Q: What does r²SCAN give for intermetallic Ti4NbPt5 (P4/mmm, tetragonal)?
A: The N(EF) including spin-orbit coupling is 0.61 per eV per atom and the binding energy per atom relative to free atoms (SOC included) is 5.99 eV per atom.

Q: What does r²SCAN give for YScOsO6 (yttrium scandium osmium oxide) (P-31c, trigonal)?
A: The N(EF) including spin-orbit coupling is 0.45 per eV per atom and the binding energy per atom relative to free atoms (SOC included) is 6.28 eV per atom.

Q: What does r²SCAN give for intermetallic NiRh2Sn6 (P2_1/c, monoclinic)?
A: The N(EF) including spin-orbit coupling is 0.36 per eV per atom.

Q: What does r²SCAN give for BaAu5In (I-4m2)?
A: The N(EF) including spin-orbit coupling is 0.24 per eV per atom.

Q: What does r²SCAN give for Am2Ti2O5S2 (I4/mmm)?
A: The N(EF) including spin-orbit coupling is 0.08 per eV per atom.

Task: estimate the r²SCAN result for intermetallic BaZrIr (P4/nmm, tetragonal).
Answer: N(EF) including spin-orbit coupling 0.96 per eV per atom

Q: What does r²SCAN give for intermetallic WRh5Ga4 (P4/mmm, tetragonal)?
A: The N(EF) including spin-orbit coupling is 0.38 per eV per atom.

Task: estimate the r²SCAN result for intermetallic CaPtGa (P6_3/mmc, hexagonal).
Answer: N(EF) including spin-orbit coupling 0.59 per eV per atom

Q: What does r²SCAN give for Cu2Au4Ge (copper gold germanide) (Cmmm, orthorhombic)?
A: The N(EF) including spin-orbit coupling is 0.33 per eV per atom.

Q: What does r²SCAN give for intermetallic Rh2Ir7 (P-31m, trigonal)?
A: The N(EF) including spin-orbit coupling is 0.92 per eV per atom and the binding energy per atom relative to free atoms (SOC included) is 6.16 eV per atom.

Q: What does r²SCAN give for intermetallic ScTi2W (P4/mmm, tetragonal)?
A: The N(EF) including spin-orbit coupling is 0.90 per eV per atom and the binding energy per atom relative to free atoms (SOC included) is 5.13 eV per atom.

Q: What does r²SCAN give for W2Ru5Ir (I4/mmm)?
A: The N(EF) including spin-orbit coupling is 0.72 per eV per atom and the binding energy per atom relative to free atoms (SOC included) is 6.60 eV per atom.

Task: estimate the r²SCAN result for CaAuInGa (Cmc21).
Answer: N(EF) including spin-orbit coupling 0.27 per eV per atom

Q: What does r²SCAN give for TiVPt6 (P4/mmm)?
A: The N(EF) including spin-orbit coupling is 0.55 per eV per atom and the binding energy per atom relative to free atoms (SOC included) is 5.72 eV per atom.

Task: estimate the r²SCAN result for Li6Ir2Ge (lithium iridium germanide) (R-3m, rhombohedral).
Answer: N(EF) including spin-orbit coupling 0.35 per eV per atom

Task: estimate the r²SCAN result for intermetallic CaPdPtAl5 (Imm2, orthorhombic).
Answer: N(EF) including spin-orbit coupling 0.29 per eV per atom